hexagonal NiTa3S6 (P6_322) | DFT-HSE06 | N(E) within ~0.4 eV of E_F 0.245 states/eV per atom | spin polarisation in the vicinity of the Fermi level 22.00 % | max. atomic spin moment m_s 1.472 μ_B
enargite-type Cu3SbS4, substitutional As on the Sb site (As_Sb), 1/4 substitution | DFT-r2SCAN | N(E) within ~0.4 eV of E_F 0.185 states/eV per atom
SrRhAl4Si2 (P4/mmm), Hg substituting for Al, 1 in 16 | DFT-PBEsol | N(E) within ~0.4 eV of E_F 0.241 states/eV per atom
Pt3Ag (P-6m2) | DFT-r2SCAN | N(E) within ~0.4 eV of E_F 1.037 states/eV per atom
MgIrNiGa (F-43m), Co substituting for Ni, 1 in 8 | DFT-HSE06 | N(E) within ~0.4 eV of E_F 0.275 states/eV per atom
La2Pt4Zn3Al (P-4m2) | optB86b-vdW | N(E) within ~0.4 eV of E_F 0.595 states/eV per atom
Hf4Ti4Ni3Pd (Pm) | r2SCAN+rVV10 | N(E) within ~0.4 eV of E_F 0.842 states/eV per atom | ΔE_mix vs. Pnma HfTiNi and Pnma HfTiPd 3.605 meV/atom
hexagonal MnMg15 (P-6m2), neutral Mg vacancy defect (Vac_Mg) (site 5 of 5), supercell size: 48 atoms | DFT-PBEsol | N(E) within ~0.4 eV of E_F 0.460 states/eV per atom | spin polarisation in the vicinity of the Fermi level -19.72 % | max. atomic spin moment m_s 3.910 μ_B
Y4IrSi7 (Cmmm), close pair | r2SCAN+rVV10 | N(E) within ~0.4 eV of E_F 0.398 states/eV per atom
CaPtAuAl2 (P4/nmm) | DFT-HSE06 | N(E) within ~0.4 eV of E_F 0.432 states/eV per atom
trigonal Pt5S4Se3Te3 (P3m1) | r2SCAN+D3(BJ) | N(E) within ~0.4 eV of E_F 0.241 states/eV per atom
hexagonal Rh6SrAs4 (P-6m2), neutral interstitial C atom (C_i), supercell size: 33 atoms | DFT-HSE06 | N(E) within ~0.4 eV of E_F 0.353 states/eV per atom